Computed values

NaO₃P [P-1]; r2SCAN meta-GGA (remark: without LO-TO splitting); top optical phonon 1293 cm-1
HgV2(P2O7)2 [P-1]; r²SCAN+U (remark: without LO-TO splitting); top optical phonon 1269 cm-1